compound; space group; system; theory; result
RuSe2; Pa-3; (111) surface, ending in 3 Se over Se; r²SCAN; work function 5.40 eV
Co₂(OH)₃Cl; C2/m, No. 12; (110) facet, terminated by half a plane of Co, with H beneath; r²SCAN+U; theoretical band gap energy at the crystal face 2.11 eV